Task: estimate the r2SCAN+SOC result for C₁₀H₁₈Cl₂N₂O₄Zn (C2/c, #15).
Answer: SOC-induced valence-band spin splitting 0.00 meV, valence-band linear Rashba/Dresselhaus spin-splitting coefficient 0.00 eV Å, spin-orbit-induced spin splitting in the conduction band 0.00 meV and spin-splitting strength α in the conduction band 0.00 eV Å

Q: What does r2SCAN+SOC give for C₉H₁₈ClN (P2₁, #4)?
A: The SOC-induced valence-band spin splitting is 8 meV, the valence-band linear Rashba/Dresselhaus spin-splitting coefficient is 0.05 eV Å and the spin-orbit-induced spin splitting in the conduction band is 0.00 meV.